Task: estimate the PBE result for tetragonal Nb3PdH3 in #123.
Answer: density 8.54 g/cm³, energy above competing phases 34 meV/atom, cohesive energy 4.72 eV/atom and states at Fermi level 0.44 per eV per atom